DFT results

Sr<sub>5</sub>Nb<sub>4</sub>O<sub>15</sub> (P-3m1) by DFT-r2SCAN => n(Nb 4d) per atom summed over filled states 2.6, centre of gravity of the occupied Nb 4d states with respect to the top of the valence band -3.52 eV, n(O 2p) per atom summed over filled states 5.0, centre of gravity of the occupied O 2p states with respect to the top of the valence band -2.04 eV
RhPdZnIn (Pmmm) by DFT-r2SCAN => n(In 5s) per atom summed over filled states 1.1, centroid of the occupied In 5s PDOS (E<sub>F</sub> = 0) -6.85 eV, n(In 5p) per atom summed over filled states 2.3, centroid of the occupied In 5p PDOS (E<sub>F</sub> = 0) -4.11 eV
Rh<sub>5</sub>PdGa<sub>4</sub> (P4/mmm) by DFT-r2SCAN => n(Rh 4d) per atom summed over filled states 8.4, centroid of the occupied Rh 4d PDOS (E<sub>F</sub> = 0) -2.78 eV, n(Pd 4d) per atom summed over filled states 9.3, centroid of the occupied Pd 4d PDOS (E<sub>F</sub> = 0) -2.39 eV, n(Ga 4s) per atom summed over filled states 1.0, centroid of the occupied Ga 4s PDOS (E<sub>F</sub> = 0) -7.98 eV
Ta4AuAlC2 (P-6m2) by DFT-r2SCAN => n(Ta 5d) per atom summed over filled states 3.9, centroid of the occupied Ta 5d PDOS (E<sub>F</sub> = 0) -3.67 eV, n(Au 5d) per atom summed over filled states 9.5, centroid of the occupied Au 5d PDOS (E<sub>F</sub> = 0) -5.11 eV, n(Al 3p) per atom summed over filled states 2.2, centroid of the occupied Al 3p PDOS (E<sub>F</sub> = 0) -3.57 eV
Ir<sub>2</sub>InAl (P4/mmm) by DFT-r2SCAN => n(Al 3p) per atom summed over filled states 2.1, centroid of the occupied Al 3p PDOS (E<sub>F</sub> = 0) -4.81 eV
C<sub>4</sub>H<sub>11</sub>Br<sub>2</sub>N (Pnma) by r²SCAN+rVV10 => n(Br 4p) per atom summed over filled states 5.4, centre of gravity of the occupied Br 4p states with respect to the top of the valence band -1.03 eV
Pb2NpTeO8 (P21/c) by DFT-r2SCAN => n(Np 5f) per atom summed over filled states 3.6, centre of gravity of the occupied Np 5f states with respect to the top of the valence band -1.72 eV, n(Te 5s) per atom summed over filled states 0.7, centre of gravity of the occupied Te 5s states with respect to the top of the valence band -9.60 eV, n(Te 5p) per atom summed over filled states 1.2, centre of gravity of the occupied Te 5p states with respect to the top of the valence band -5.56 eV
BaZn<sub>2</sub>Ge<sub>2</sub> (I4/mmm) by DFT-r2SCAN => n(Ba 5p) per atom summed over filled states 6.0, centroid of the occupied Ba 5p PDOS (E<sub>F</sub> = 0) -13.40 eV, n(Zn 3d) per atom summed over filled states 10, centroid of the occupied Zn 3d PDOS (E<sub>F</sub> = 0) -7.35 eV, n(Ge 4s) per atom summed over filled states 1.8, centroid of the occupied Ge 4s PDOS (E<sub>F</sub> = 0) -8.02 eV